First-principles data

A substitutional N impurity at the O site next to a substitutional Nb impurity at the Zr site in m-zirconium oxide (charge -1, spin 1/2, on the O site with 4 Zr at a mean 2.21 Å, about C1 symmetry, nucleus: Zr with 7 O at 2.05 to 2.28 Å, 3.43 Å from the atom with the most spin) was studied in DD-PBE0 on HSE06 geometries (remark: hardly checked against measurements for such a metal; the isotropic part lacks core polarization), where its axial hyperfine parameter b of ⁹¹Zr (defined by A∥ = a + 2b) equals 0.54 MHz.